Calculated properties

Task: estimate the r2SCAN result for Al₁₂Ba₃S₂₀ [P2₁, No. 4].
Answer: E_form -1.48 eV atom⁻¹

Q: What does r2SCAN give for HgB18As4P16 [P-42m]?
A: The E_form is -0.38 eV atom⁻¹.